Calculated properties

In experiments on AlPO4 (phase not stated), the formation enthalpy is -1733.8 kJ/mol (single crystal, 298 K).
Q: What does GGA-PBE give for CrVO4-type aluminum phosphate?
A: The formation energy is -2.53 eV/atom.

Task: estimate the r2SCAN+D4 result for monoclinic Cl4Hg3Zn in C2/m.
Answer: formation energy -0.88 eV/atom

Task: estimate the r2SCAN+U result for monoclinic CoMnO5V in C2/c.
Answer: formation energy -1.99 eV/atom

Q: What does r²SCAN give for MgMnGe in P-62m?
A: The formation energy is -0.24 eV/atom.

Task: estimate the r²SCAN result for tetragonal Br6CdCs2Ge in P4mm.
Answer: formation energy -1.35 eV/atom

Task: estimate the r²SCAN result for TiGeO4 in I41md.
Answer: formation energy -2.52 eV/atom

Task: estimate the r²SCAN result for Hf4CuBe2 in Cmmm.
Answer: formation energy 0.01 eV/atom

Q: What does r²SCAN give for cubic Ca4Cu3O12Th in Im-3?
A: The formation energy is -1.86 eV/atom.

Q: What does r²SCAN give for cubic Li3Mg8Si4 in Pm-3m?
A: The formation energy is -0.06 eV/atom.

Q: What does GGA-PBE give for tetragonal BaMg4Si3 in P4/mmm?
A: The formation energy is -0.29 eV/atom.

Q: What does r²SCAN give for tetragonal AlKMg2S4 in I-42m?
A: The formation energy is -1.50 eV/atom.

Task: estimate the r2SCAN+U result for PbVO4 in I41/a.
Answer: formation energy -1.85 eV/atom